{"compound": "CaAu2", "space_group": "Imma", "method": "PBEsol + Boltzmann transport", "remark": "the same calculation in r2SCAN missed its lab check", "a-axis electron mean free path at 295 K, ρλ/ρ_ph [nm]": 14.6, "λ_b at 295 K, electron mean free path from (ρλ)_b/ρ_ph,b [nm]": 13.7, "electron mean free path in the c direction at 295 K, as the ρλ product over the electron-phonon resistivity [nm]": 13.9, "current-weighted electron mean free path along the a axis at 295 K [nm]": 15.4, "electron mean free path along [010], weighted by contribution to the current, at 295 K [nm]": 14.6, "current-weighted electron MFP along c at 295 K [nm]": 14.2}
{"compound": "WPt2", "space_group": "Immm", "method": "r²SCAN + spin-orbit coupling + Boltzmann transport", "remark": "the same calculation in r2SCAN missed its lab check", "a-axis electron mean free path at 295 K, ρλ/ρ_ph [nm]": 5.02, "λ_b at 295 K, electron mean free path from (ρλ)_b/ρ_ph,b [nm]": 5.20, "electron mean free path in the c direction at 295 K, as the ρλ product over the electron-phonon resistivity [nm]": 4.62, "current-weighted electron mean free path along the a axis at 295 K [nm]": 6.44, "electron mean free path along [010], weighted by contribution to the current, at 295 K [nm]": 5.42, "current-weighted electron MFP along c at 295 K [nm]": 5.15}